Simulation summary

* Au5Ge2As3 in I4/mmm: r²SCAN+rVV10 volume per atom 19.1 Å³/atom
* TaMoCrC in P4mm: DFT-r2SCAN E_form -0.31 eV per atom
* RaSnWO6 in P2_1/m: DFT-r2SCAN density ρ 7.44 g/cc, E_hull (compound itself excluded from the hull) 94 meV/atom, cohesive energy 5.72 eV per atom
* In2Sn2S5 in P21/m: r²SCAN+rVV10 net magnetic moment μ 0.00 Bohr magnetons per atom
* BaPdSc2O6 in P2_1/c: r²SCAN+rVV10 E_form -2.74 eV per atom
* Y3Ga8 in C2/m, no spin: DFT-r2SCAN E_form -0.62 eV per atom
* Ag2PtO3 in C2/m: DFT-r2SCAN E_form -0.35 eV per atom
* Cs3AgAu2As2 in C2/m: r²SCAN+rVV10 volume per atom 32.2 Å³/atom
* La5Mn3N8 in P4/mmm: DFT-r2SCAN density ρ 6.55 g/cc, E_hull (compound itself excluded from the hull) 54 meV/atom, cohesive energy 5.41 eV per atom, density of states at the Fermi level 0.17 per eV per atom
* TaRhZn in P4/nmm: DFT-r2SCAN volume per atom 15.1 Å³/atom
* FeNb4Te4 in P4/mcc, double counting: fixed, bands: pbesol, kelvin: 600: PBEsol+DMFT at 600 K with a fixed double counting relative DMFT spectral weight of the magnetic ions at the poorer gap edge (taken as 0 for no gap or a gap set by a wide band) 0.00 %
* SrB2O3(OH)2 in P2/c: r²SCAN+rVV10 E_form -2.42 eV per atom
* V2ZnB3 in Cmcm: DFT-PBEsol volume per atom 9.1 Å³/atom
* Cu15O12(AsO4)2 in C2/m: DFT-r2SCAN shear modulus of elasticity 34 GPa, elastic modulus (E) 95 GPa
* RuSbTe4 in Pca2_1: r²SCAN+rVV10 volume per atom 27.5 Å³/atom
* LaPt in Cmcm: the RPA on formation and cohesion (on r²SCAN's orbitals) RPA energy of formation ΔEf -1.12 eV per atom; vs experimental value: formation enthalpy -199 kJ/mol, or -1.03 eV/atom (298 K, high temperature calorimetry)
* Co2FeSbO6 in R3: r²SCAN+U net magnetic moment μ 0.50 Bohr magnetons per atom
* NaPb2BiTeSe3 in Pmmm: r²SCAN+rVV10 volume per atom 28.6 Å³/atom
* Ti4Mo13Re3S32 in R3m: DFT-r2SCAN shear modulus of elasticity 43 GPa, elastic modulus (E) 113 GPa
* TaGe9 in Cmmm: DFT-r2SCAN E_form 0.02 eV per atom
* Cr2Sn2S5 in Pc: r²SCAN+rVV10 E_form -0.78 eV per atom
* HfMnSn2 in P-3m1: DFT-r2SCAN density ρ 8.53 g/cc, E_hull (compound itself excluded from the hull) 155 meV/atom, cohesive energy 4.10 eV per atom, density of states at the Fermi level 0.36 per eV per atom
* TiW3Mn4 in Im-3m: DFT-r2SCAN shear modulus of elasticity 131 GPa, elastic modulus (E) 340 GPa
* GeSi2Se6 in Fdd2: r²SCAN+rVV10 E_form -0.44 eV per atom